First-principles data

| Compound | Symmetry | Case | lab value | Method | Remark | Result |
|---|---|---|---|---|---|---|
| Ba3HfMn2O9 | P-3m1 | +1.5% shear strain between [0001] and [11-20] | - | DFT-PBEsol | doubtful | effective mass of electrons 0.60 m0 |
| Ta4Co3Ni | Amm2 | - | - | DFT-PBEsol | - | average volume per atom 13.8 Å³/atom |
| TiNiCl6 | P-31m | - | - | rev-vdW-DF2 | - | average volume per atom 22.9 Å³/atom |
| IrSi | Pmmn | on the lattice of NiSi | - | DFT-HSE06 | - | mean density of states in a window of roughly ±0.2 eV centred on E_F 0.495 states/eV per atom |
| rock-salt BaO | Fm-3m | +3% shear strain between [001] and [110] | unstrained BaO (phase not stated): electron mass = 0.59 m_e (600 K, Hall mobility) | DFT-r2SCAN | doubtful | effective mass of electrons 0.50 m0 |
| Ti2WS4Se2 | Cm | - | - | r2SCAN+D3(BJ) | - | average volume per atom 19.4 Å³/atom |
| LuCu6N8 | Fm-3m | on the lattice of LuCu6O8 | - | DFT-PBEsol | - | mean density of states in a window of roughly ±0.4 eV centred on E_F 0.517 states/eV per atom; spin polarization around the Fermi energy 7.12 %; arithmetic mean of the Voigt and Reuss shear moduli 27.74 GPa; Hill-averaged Young's modulus 77.70 GPa; elastic modulus C11 156.6 GPa; elastic modulus C12 117.2 GPa |
| LiLa2RuO6 | P21/c | +2.4% biaxial strain in the (001) plane | - | PBEsol+DMFT | - | largest long-lived d-shell local moment in the paramagnetic state 2.343 μB; maximum instantaneous local moment of a d shell 2.662 μB |